Calculated properties

Q: What does PBEsol+DMFT give for WC-type NbN [P-6m2]?
A: The largest lasting moment of a d shell in the paramagnet is 0.000 μB and the largest instantaneous moment of a d shell is 1.568 μB.